| Formula | Space group | Functional | Remark | Energy relative to the ordered P-6m2 structure [meV/atom] |
|---|---|---|---|---|
| HfZrSbAs | P-3m1 | HSE06 hybrid DFT | doubtful: it includes the strain energy of another functional's geometry | 1.377 |
| FHLa2S2 | Pmmn, no. 59 | r2SCAN meta-GGA | - | -3.535 |
| AlGaMg4Pd2 | P-6, no. 174 | DFT-LDA | doubtful: it includes the strain energy of another functional's geometry | -1.620 |
| AgAuIn4 | Ama2 | r2SCAN+SOC | doubtful: it includes the strain energy of another functional's geometry | -9.547 |
| Na2AgAuTe2 | Amm2 | HSE06 hybrid DFT | doubtful: it includes the strain energy of another functional's geometry | 1.605 |
| AsCa2Cu2Sb | Ama2, no. 40 | r2SCAN meta-GGA | - | -10.03 |
| AgLiP2Sr2 | Amm2, no. 38 | WC | doubtful: it includes the strain energy of another functional's geometry | 1.145 |
| Br4H2LuSc | P-62m, no. 189 | HSE06+D3 | - | -2.538 |